Calculated properties

CuPt-ordered GaAlAs2 [R3m] by PBE+D3(BJ) → computed band gap 1.03 eV
HfTiS$_{2}$Se$_{2}$ [Pm], free-standing 2D crystal, 1-layer slab by rev-vdW-DF2 → computed band gap 0.00 eV